Simulation summary

## ZrPtSi2 in Pmc21
DFT (PBEsol) results
mean density of states in a window of roughly ±0.2 eV centred on EF: 0.498 states/eV per atom

## trigonal C2GePb3 in P3m1
r2SCAN meta-GGA results
mean density of states in a window of roughly ±0.2 eV centred on EF: 0.213 states/eV per atom

## trigonal HfTe2 in P-3m1
DFT-LDA results
mean density of states in a window of roughly ±0.2 eV centred on EF: 0.309 states/eV per atom
mean Fermi speed: 5.223 10⁵ m/s

## δ′-NNb, (10-10)-oriented surface, 5.1 Å film
DFT (PBE) results
mean density of states in a window of roughly ±0.2 eV centred on EF: 0.752 states/eV per atom

## trigonal NbSSe in P-3m1
PBE+D3(BJ) results
mean density of states in a window of roughly ±0.2 eV centred on EF: 0.886 states/eV per atom

## rock-salt HfC in Fm-3m, (110) surface, 9.8 Å film
DFT (PBEsol) results
mean density of states in a window of roughly ±0.2 eV centred on EF: 0.321 states/eV per atom

## orthorhombic Ge3Pt2 in Pnma, (100)-oriented surface, 8.2 Å film
DFT (PBE) results
mean density of states in a window of roughly ±0.2 eV centred on EF: 0.589 states/eV per atom

## trigonal CoCuGa3 in P3m1, (11-20)-oriented surface, 6.2 Å film
DFT (PBEsol) results
mean density of states in a window of roughly ±0.2 eV centred on EF: 0.530 states/eV per atom

## cubic In3Lu in Pm-3m, (111)-oriented surface, 7.8 Å film
revPBE+D3(BJ) results
remark: doubtful
mean density of states in a window of roughly ±0.2 eV centred on EF: 0.557 states/eV per atom

## hexagonal Cd3Sc in P6_3/mmc, (0001)-oriented surface, 7.4 Å film
DFT (PBE) results
remark: doubtful
mean density of states in a window of roughly ±0.2 eV centred on EF: 0.579 states/eV per atom

## trigonal In3Ni2 in P-3m1, (0001)-oriented surface, 10.6 Å film
DFT-LDA results
mean density of states in a window of roughly ±0.2 eV centred on EF: 0.479 states/eV per atom

## CoCu2 in C2/m, (110) surface, 4.7 Å film
r2SCAN meta-GGA results
mean density of states in a window of roughly ±0.2 eV centred on EF: 0.510 states/eV per atom
spin polarisation near the Fermi level: -35.44 %
maximum spin magnetic moment on a single atom: 2.055 Bohr magnetons

## trigonal AgCu2 in P-3m1, (10-10)-oriented surface, 11.7 Å film
PBEsol+D3(BJ) results
mean density of states in a window of roughly ±0.2 eV centred on EF: 0.293 states/eV per atom

## 1T-PtSSe, 2D form, 5 layers
DFT-LDA results
mean density of states in a window of roughly ±0.2 eV centred on EF: 0.169 states/eV per atom

## L12 FeNi3, (111)-oriented surface, 6.1 Å film
WC results
mean density of states in a window of roughly ±0.2 eV centred on EF: 0.954 states/eV per atom
spin polarisation near the Fermi level: -66.28 %
maximum spin magnetic moment on a single atom: 2.976 Bohr magnetons

## tetragonal Hf2Pd in I4/mmm, (100)-oriented surface, 9.8 Å film
r2SCAN+D3(BJ) results
mean density of states in a window of roughly ±0.2 eV centred on EF: 0.701 states/eV per atom